| Crystal | System | Functional | Remark | Wave number within the harmonic approximation [cm^-1] |
|---|---|---|---|---|
| hexagonal gallium(III) nitride | complex formed by a substitutional Be impurity at the Ga site and a substitutional Be impurity at the Ga site, charge -1, Cs symmetry, local vibrational mode: the 3rd highest of 9, mainly a stretch of N-Be, in a phonon gap | HSE06 at r2SCAN's lattice | its lab check passed, but had no case like this | 524 |